DFT results

Task: estimate the r2SCAN result for Pu3Pd4 (R-3).
Answer: states at the Fermi level per eV per atom of its element (Pu 6d) 0.50, states at the Fermi level per eV per atom of its element (Pu 5f) 1.05 and states at the Fermi level per eV per atom of its element (Pd 4d) 0.11

Q: What does r2SCAN give for NpNi₄Hg (F4̄3m)?
A: The states at the Fermi level per eV per atom of its element (Np 6d) is 0.12, the states at the Fermi level per eV per atom of its element (Np 5f) is 0.29, the states at the Fermi level per eV per atom of its element (Ni 3d) is 0.51 and the states at the Fermi level per eV per atom of its element (Hg 5d) is 0.009.

Task: estimate the r2SCAN result for Ca₂PtIn₆ (P3̄m1).
Answer: states at the Fermi level per eV per atom of its element (Ca 3d) 0.39, states at the Fermi level per eV per atom of its element (Pt 5d) 0.30, states at the Fermi level per eV per atom of its element (In 5s) 0.077 and states at the Fermi level per eV per atom of its element (In 5p) 0.35

Task: estimate the r2SCAN+rVV10 result for BaBiP (Cmcm).
Answer: states at the Fermi level per eV per atom of its element (Ba 5d) 0.27, states at the Fermi level per eV per atom of its element (Bi 6s) 0.034, states at the Fermi level per eV per atom of its element (Bi 6p) 0.52 and states at the Fermi level per eV per atom of its element (P 3p) 0.33

Task: estimate the r2SCAN result for Ca₃Ga₄Si₂ (C2/m).
Answer: states at the Fermi level per eV per atom of its element (Ca 3d) 0.35, states at the Fermi level per eV per atom of its element (Ga 4s) 0.063, states at the Fermi level per eV per atom of its element (Ga 4p) 0.27 and states at the Fermi level per eV per atom of its element (Si 3p) 0.18

Q: What does r2SCAN give for CaLa2Pt2 (P4/mbm)?
A: The states at the Fermi level per eV per atom of its element (Ca 3d) is 0.52, the states at the Fermi level per eV per atom of its element (La 5d) is 1.01, the states at the Fermi level per eV per atom of its element (La 4f) is 0.12 and the states at the Fermi level per eV per atom of its element (Pt 5d) is 0.12.

Q: What does r2SCAN give for Li₂Cr₃PaN₆ (C2/m)?
A: The states at the Fermi level per eV per atom of its element (Cr 3d) is 0.42, the states at the Fermi level per eV per atom of its element (Pa 6d) is 0.019, the states at the Fermi level per eV per atom of its element (Pa 5f) is 0.12 and the states at the Fermi level per eV per atom of its element (N 2p) is 0.17.

Task: estimate the r2SCAN result for La₃Zn₄Ga₄ (Immm).
Answer: states at the Fermi level per eV per atom of its element (La 5d) 0.98, states at the Fermi level per eV per atom of its element (La 4f) 0.084, states at the Fermi level per eV per atom of its element (Zn 3d) 0.013, states at the Fermi level per eV per atom of its element (Ga 4s) 0.018 and states at the Fermi level per eV per atom of its element (Ga 4p) 0.43